Task: estimate the ωB97X-V result for the TS of the silylation NiCl$_2$(g) + SiH$_2$Cl$_2$(g) → Ni(SiHCl$_2$)Cl(g) + HCl(g) (singlet path).
Answer: r(Ni–Cl) for the bond being broken 2.09 Å, Mayer bond index of the breaking Ni···Cl bond 0.85, r(H–Si) for the bond being broken 2.50 Å, Mayer bond index of the breaking H···Si bond 0.07, r_Ni–Si (forming bond) 2.26 Å and forming-bond Ni-Si Mayer BO 0.70